Calculated properties

We ran r²SCAN+rVV10 on the etch step (*N)2TiF2 + H2O(g) → (*N)TiF2(OH) + *NH (H2O breaking the Ti-N back bond; once the site has reacted with 1 HF; Ti in place of the reacting Si atom; the site also has a dative bond to *NH2) on NH2/NH-terminated β-Si3N4(0001) (6.0 NH2/nm², 6.0 NH/nm²) (A_cell = 1.50 nm²) and found that its change Δp in the outward component of the cell's electric dipole moment from the starting surface to the final state with products adsorbed is 0.04 e Å.
We ran r²SCAN+rVV10 on the etch step Br2(g) → Br (on 1 Ge) + Br (on 1 Si) (Br2 breaking its Br-Br bond) on bare Si0.5Ge0.5(100), with buckled dimers (p(2×2)) (A_cell = 1.22 nm²) (remark: one random arrangement of the alloy) and found that its change Δp in the outward component of the cell's electric dipole moment from the starting surface to the final state with products adsorbed is -0.23 e Å.